{"compound": "clean RuAl(110) surface", "system": "Mg atom (in C5H5Mg; bonded to 5 C, and to 2 Ru and Al of the surface) of reacted MgCp2 (split into C5H5Mg (on Al and Ru) and C5H5 (on Ru)), coverage 1.00 × 10¹⁴ cm⁻²", "method": "PBEsol ΔSCF on r2SCAN+rVV10 geometries", "remark": "not checked against measurements; other products may be lower", "core-level Mg 2p3/2 binding-energy shift (relative to Mg bonded to 10 C in gaseous MgCp2, after adding the adsorbate-free surface's work function) [eV]": -2.22}
{"compound": "bare MgO(100)", "system": "surface Mg atom (bonded to 5 O, and to O of the adsorbate; 0.1 Å above the adsorbate-free surface's top heavy atom; one of 2 alike) beside intact adsorbed MoO2Cl2, coverage 0.71 per nm²", "method": "r2SCAN ΔSCF on r2SCAN+rVV10 geometries", "remark": "its lab check passed, but had no case like this; a bond of the surface opens", "core-level Mg 2p3/2 binding-energy shift (relative to the substrate's own line) [eV]": 0.70, "initial-state part of the Mg 2p3/2 shift (relative to the substrate's own line) [eV]": 0.57, "final-state (screening) part of the Mg 2p3/2 shift (relative to the substrate's own line) [eV]": 0.13}